Simulation summary

formula	case	method	remark	result
hexagonal 4H polymorph of NdInO₃	P31c symmetry, under stress-free conditions	r²SCAN+rVV10	not checked against measurements; the 4H hexagonal cell is probably only metastable; the 4H hexagonal cell's phonons weren't tested	average bond length d_av of Nd 2.402 angstrom; effective coordination number (ECN) of neodymium 5.8; average bond length d_av of In 2.176 angstrom; effective coordination number (ECN) of indium 5.8
4H hexagonal NdAlO3	stress-free, space group P31c	r²SCAN+rVV10	not checked against measurements; the 4H hexagonal cell's phonons weren't tested	average bond length d_av of Nd 2.573 angstrom; effective coordination number (ECN) of neodymium 9.2; average bond length d_av of Al 1.882 angstrom; effective coordination number (ECN) of aluminum 5.9
Nd-substituted anatase TiO₂ with 2 Nd on the Ti sublattice and 1 vacancy on the O sublattice per 16 f.u.	lowest-energy configuration found, zero stress, space group P1	r²SCAN+rVV10	not checked against measurements	average bond length d_av of Nd 2.315 angstrom; shortest Nd bond length 2.180 angstrom; effective coordination number (ECN) of neodymium 5.7; maximum displacement of neodymium atoms from their ideal sites 0.15 angstrom; average bond length d_av of Ti 1.927 angstrom; shortest Ti bond length 1.741 angstrom